Within hybrid DFT (HSE06), H at an interstitial site (H_i) in InBi3O6 [R-3, No. 148] is found to have a (1+/1-) charge transition level above the VBM of 2.65 eV and a (1+/1-) charge transition level below the CBM of 0.74 eV.
The (11-2) surface of C3H6N7NaO2 [C2/c, No. 15] (outermost layer half a plane of Na2H6, subsurface CH2NO2, from the bulk band edges) was studied in r2SCAN+rVV10, where its conduction band minimum below the vacuum level equals 1.99 eV.
The (101) surface of TiGeO4 [I-4m2] (ending in O over Ge, from the bulk band edges) was studied in hybrid DFT (HSE06), where its conduction band minimum below the vacuum level equals 4.51 eV.
Substitutional O on the N site (O_N) in C10H8N6Se2Zn [Cmce, No. 64] (on the 8f position with (x, y, z) = (0, 0.1, 0.86)) was studied in hybrid DFT (HSE06), where its (1+/0) charge transition level above the VBM equals 2.25 eV and its (1+/0) charge transition level below the CBM equals 0.79 eV.